DFT results

O4 Ta1 Zr1(001) slab [P21/c], 7.9 Å thick layer
functional: hybrid DFT (HSE06)
vacuum work function: 3.31 eV

Hf2 Ni2 Zn3(001) slab [C2/m], 11.6 Å thick layer
functional: DFT (r2SCAN)
vacuum work function: 4.15 eV

Ag7 Cu2(100) slab [C2/m], 13.0 Å thick layer
functional: HSE12s
vacuum work function: 3.92 eV

Nb2 S8 Sn1 Ti1 [C2], two-dimensional structure, thickness 1 layer
functional: r2SCAN+SOC
vacuum work function: 5.56 eV

Hf4TiN5 [I4/m], (100) surface, 14.1 Å film
functional: DFT (PBEsol)
vacuum work function: 2.49 eV

Nb2Ir2In [P4/mbm], (100) surface, 11.5 Å film
functional: rev-vdW-DF2
vacuum work function: 4.48 eV

Hf2N (dihafnium nitride) [Pnnm], (010) surface, 8.2 Å thick layer
functional: optB88-vdW
vacuum work function: 3.58 eV

C3 Nb2 Ta2, (11-20) thin film, ~8 Å thick, indexed on the ordered crystal's axes, outermost Ta replaced by Ti
functional: hybrid DFT (HSE06)
vacuum work function: 3.30 eV

Au3 Mn1(0001) slab [P63/mmc], 7.0 Å thick layer
functional: PBEsol+SOC
remark: not the ground state
vacuum work function: 4.97 eV

Ca1 Mg5 Sn6, (010) thin film, t_film ≈ 14 Å, surface ∥ parent {110}_tet, Ag replacing the outermost Mg
functional: TM
remark: doubtful
vacuum work function: 4.27 eV

In2 Sn5(010) slab [Immm], 11.2 Å thick layer
functional: hybrid DFT (HSE06)
vacuum work function: 4.12 eV

Ti2Au [I4/mmm], (001) surface, 22.3 Å film
functional: hybrid DFT (HSE06)
vacuum work function: 4.24 eV

Heusler TiFe2Si(110) slab, 4.0 Å thick layer
functional: r2SCAN+SOC
remark: doubtful
vacuum work function: 4.02 eV

Ag1 Hf1(001) slab [P4/nmm], 19.6 Å thick layer
functional: r2SCAN+SOC
vacuum work function: 4.29 eV

Nb1 W1(110) slab [Amm2], 7.8 Å thick layer
functional: hybrid DFT (HSE06)
vacuum work function: 3.91 eV

Mg1 P1 Sn1, (10-11) thin film, with a thickness of about 8 Å, orientation given in the ordered crystal's own axes
functional: HSEsol
vacuum work function: 4.31 eV